1. electron-attachment-induced fragmentation of vapor-phase WCl6 into WCl5⁻ and neutral Cl: r2SCAN-D4//ωB97X-D3(BJ) (remark: not checked against measurements) minimum energy thermochemically required for the reaction at 0 K -0.67 eV
2. gas-phase dissociative electron attachment e⁻ + SiF3(NHMe) → SiF3⁻ + NHMe: B2GP-PLYP-D3(BJ)//ωB97X-D3(BJ) (remark: not checked against measurements) minimum energy thermochemically required for the reaction at 0 K 2.45 eV
3. electron ionization of gaseous YCl3(PH3) with neutral loss of YCl3 to leave PH3⁺ and 2 free electrons: CCSD(T)//ωB97X-D3(BJ) (remark: not checked against measurements) minimum energy thermochemically required for the reaction at 0 K 10.67 eV
4. gas-phase ion-pair formation e⁻ + Zn(OMe)2 → Zn(OMe)⁻ + OCH3⁺ (rearranged) + e⁻: B2GP-PLYP-D3(BJ)//ωB97X-D3(BJ) (remark: not checked against measurements) minimum energy thermochemically required for the reaction at 0 K 9.10 eV
5. gas-phase electron-impact dissociative ionization SiH3OO + e⁻ → O⁺ + SiH3O + 2e⁻, parent molecule: silylperoxyl radical: CCSD(T)//ωB97X-D3(BJ) (remark: not checked against measurements) minimum energy thermochemically required for the reaction at 0 K 16.09 eV
6. gas-phase DEA channel Pt(PF3) + e⁻ → Pt⁻ + PF3: r2SCAN-D4//ωB97X-D3(BJ) (remark: not checked against measurements; includes a large, rough spin-orbit shift) minimum energy thermochemically required for the reaction at 0 K 1.15 eV
7. the gas-phase dissociative ionization e⁻ + MgCpBr → MgCp⁺ + Br + 2 e⁻: ωB97M-V//ωB97X-D3(BJ) (remark: not checked against measurements) minimum energy thermochemically required for the reaction at 0 K 10.74 eV
8. gas-phase dissociative electron attachment e⁻ + Mg(OH)(OiPr) → Mg(OiPr) + OH⁻: CCSD(T)//ωB97X-D3(BJ) (remark: not checked against measurements) minimum energy thermochemically required for the reaction at 0 K 2.93 eV
9. gas-phase ion-pair formation e⁻ + AlMe2(tBu) → AlMe(tBu)⁺ + CH3⁻ + e⁻: r2SCAN-D4//ωB97X-D3(BJ) (remark: not checked against measurements) minimum energy thermochemically required for the reaction at 0 K 9.47 eV
10. gas-phase dissociative electron attachment e⁻ + Nb(NtBu)H2 → Nb(NtBu)H + H⁻: CCSD(T)//ωB97X-D3(BJ) (remark: not checked against measurements; some of this molecule's thresholds have a large triples correction) minimum energy thermochemically required for the reaction at 0 K 2.30 eV
11. the gas-phase dissociative ionization e⁻ + SiH2(NHMe2) → SiH(NHMe2) + H⁺ + 2 e⁻: B2GP-PLYP-D3(BJ)//ωB97X-D3(BJ) (remark: not checked against measurements) minimum energy thermochemically required for the reaction at 0 K 16.83 eV
12. the gas-phase dissociative electron attachment e⁻ + MgCp(NCO) → MgCp⁻ + NCO: r2SCAN-D4//ωB97X-D3(BJ) (remark: not checked against measurements) minimum energy thermochemically required for the reaction at 0 K 3.96 eV